First-principles data

According to r2SCAN ΔSCF on r2SCAN+rVV10 geometries, a surface Zn atom (bonded to 3 O, and to S of the adsorbate; 0.1 Å above the adsorbate-free surface's top heavy atom; Zn-O 1.96 to 2.09 Å, Zn-adsorbate S 2.34 Å) beside reacted H2S (split into SH (on Zn) and H (on O)) on bare wurtzite ZnO(10-10) (coverage 0.75 per nm²) (remark: its lab check passed, but had no case like this; its calibration, in a metal, may not carry over; other products may be lower) has an E_B(Zn 2p3/2) (adsorbate-free surface E_vac = 0, calibrated to one experimental line) of 1026.91 eV.
According to HSE06 ΔSCF on r2SCAN+rVV10 geometries, a surface Zn atom (bonded to 4 O; 2.6 Å below the adsorbate-free surface's top heavy atom) beside reacted Zr(NEtMe)4 (turned into C12H33N4Zr (with H from the slab, on Ga and O)) on amorphous InGaZnO4 with 6.9 OH per nm² (coverage 0.43 per nm²) (remark: its lab check passed, but had no case like this; one small patch, and a learned potential made the glass; the surface is metastable, as it has a lower form; its calibration, in a metal, may not carry over; other products may be lower) has an E_B(Zn 2p3/2) (adsorbate-free surface E_vac = 0, calibrated to one experimental line) of 1026.24 eV.
According to r2SCAN ΔSCF on r2SCAN+rVV10 geometries, a surface Zn atom (bonded to 3 S, and to Cl of the adsorbate; 2.2 Å below the adsorbate-free surface's top heavy atom) beside reacted SiCl4 (split into Cl3Si (on S and Zn) and Cl (on Zn)) on bare zinc-blende ZnS(110) (surface coverage 0.82 nm⁻²) (remark: its lab check passed, but had no case like this; its calibration, in a metal, may not carry over; other products may be lower) has an E_B(Zn 2p3/2) (adsorbate-free surface E_vac = 0, calibrated to one experimental line) of 1027.61 eV.